Calculated properties

O vacancy with added H and F near the interface of SiO2 on the polar faces of 4H-SiC, depth 0.9 Å from interface 1 into amorphous SiO2, 4H-SiC Si face (0001); HSE06 (remark: one site in one model; a metastable level; its depth differs with its charge; this method missed its lab check); +1/0 trap level above the valence band edge of 4H-SiC: 0.18 eV
C dangling bond (backed by three Si) with added SH near the interface of Al2O3 on 4H-SiC(0001), at a depth of 1.1 Å in 4H-SiC, measured from interface 2 between its C face (000-1) and Al2O3; r²SCAN (remark: one site in one model; the glass itself may hold the carrier; a lower structure may be missing; the passivant also bonds to other atoms; the passivant doesn't stay bonded at the defect; the defect moves or rebonds away from this site; a nearby site is lower; a lower state of another sort isn't counted; its depth differs with its charge; the same calculation in HSE06 missed its lab check); 0/-1 trap level above the valence band edge of 4H-SiC: 1.98 eV